Simulation summary

Q: What does DFT-r2SCAN give for Sr2RhIrSn4 intermetallic (space group Amm2, No. 38)?
A: The n(Rh 4d) per atom summed over filled states is 8.6, the occupied Rh 4d band center relative to the Fermi level is -2.37 eV, the n(Ir 5d) per atom summed over filled states is 8.3, the occupied Ir 5d band center relative to the Fermi level is -2.54 eV, the n(Sn 5s) per atom summed over filled states is 1.5 and the occupied Sn 5s band center relative to the Fermi level is -7.52 eV.

Task: estimate the r2SCAN+rVV10 result for the lanthanum tin antimonide La4SnSb2 (space group I-42d, No. 122).
Answer: compression modulus 57 GPa

Task: estimate the DFT-r2SCAN result for the lanthanum iridium palladium arsenide LaIrPdAs2 (space group P4/nmm, No. 129) (remark: metallic, and in good metals electrons carry most of the heat).
Answer: Pugh ratio (K/G) 2.66, longitudinal wave speed cL 4.53 km/s, vt 2.27 km/s, average sound velocity 2.54 km/s, Debye characteristic temperature 283 K and lower limit of lattice thermal conductivity 0.70 W m-1 K-1

Q: What does r2SCAN+U+rVV10 give for N2H7VO5P (space group P21, No. 4)?
A: The average partial charge on vanadium by Bader partitioning is 2.12 e, the average partial charge on phosphorus by Bader partitioning is 3.87 e, the average partial charge on oxygen by Bader partitioning is -1.38 e, the average partial charge on nitrogen by Bader partitioning is -1.20 e and the average partial charge on hydrogen by Bader partitioning is 0.48 e.

Q: What does r2SCAN+rVV10 give for the cesium thorium plutonium sulfide Cs4Th3PuS8 (space group R-3m, No. 166)?
A: The mean Cs Bader volume is 36.0 Å3, the mean Th Bader volume is 22.5 Å3, the mean Pu Bader volume is 22.3 Å3 and the mean S Bader volume is 31.2 Å3.

Q: What does DFT-r2SCAN give for ScCoSn4 intermetallic (space group I4/mcm, No. 140)?
A: The ωp is 2.71 eV, the rms electron group velocity at EF is 3.90 ×10⁵ m/s, the λ × ρ0 is 28.4 ×10⁻¹⁶ Ω m², the lowest plasma frequency ωp is 2.69 eV, the ωp,max is 2.76 eV and the ρλ product along the best axis is 27.0 ×10⁻¹⁶ Ω m².

Task: estimate the DFT-r2SCAN result for the nickel aluminum silicide NiAl2Si (space group Pnma, No. 62).
Answer: mean Ni Bader volume 21.6 Å3, mean Al Bader volume 6.9 Å3 and mean Si Bader volume 20.3 Å3

Task: estimate the DFT-r2SCAN result for SrPdAl3 intermetallic (space group I4mm, No. 107).
Answer: density of states at the Fermi level 0.40 per eV per atom